Simulation summary

Calculations on Ru3Nb2TiAs3 [Amm2] with PBEsol yield a density of 9.40 g/cc and a DOS at the Fermi level of 0.85 per eV per atom.

Calculations on V4Ni2ZnB4 [Immm] with r2SCAN yield a density of 6.72 g/cc, an atomization energy per atom of 5.58 eV atom⁻¹ and a DOS at the Fermi level of 0.56 per eV per atom.